First-principles data

## Rb8H3Cl4F (R-3m)
r2SCAN+rVV10 results
mean Bader charge (Rb): 0.82 e
mean Bader charge (H): -0.77 e
mean Bader charge (Cl): -0.85 e
mean Bader charge (F): -0.89 e

## orthorhombic BaAl4S7 (Pmn21, no. 31)
r²SCAN results
mean Bader charge (Ba): 1.62 e
mean Bader charge (Al): 2.35 e
mean Bader charge (S): -1.57 e

## tetragonal Sr2CaZn3 (P4/mmm, no. 123)
r²SCAN results
mean Bader charge (Sr): 1.23 e
mean Bader charge (Ca): 1.29 e
mean Bader charge (Zn): -1.25 e

## orthorhombic Cd2PuO5 (Cmcm, no. 63)
r2SCAN+U results
mean Bader charge (Cd): 1.38 e
mean Bader charge (Pu): 2.71 e
mean Bader charge (O): -1.09 e